{"formula": "zincblende GaSb", "case": "point defect B(Sb), q = -2, no scattering by free electrons or holes", "xc": "HSE06 (partly with r²SCAN force constants) + T-matrix and Boltzmann transport", "remark": "the same calculation in r2SCAN missed its lab check on dopants that give free carriers; the defect's scattering is probably a little low", "lattice thermal conductivity at 300 K (1e17 defects/cm³) [W/(m K)]": 40.8, "lattice thermal conductivity at 300 K (1e18 defects/cm³) [W/(m K)]": 40.4, "lattice thermal conductivity at 300 K (1e19 defects/cm³) [W/(m K)]": 37.8, "lattice thermal conductivity at 300 K (1e20 defects/cm³) [W/(m K)]": 25.6, "lattice thermal conductivity at 300 K (1e21 defects/cm³) [W/(m K)]": 10.1}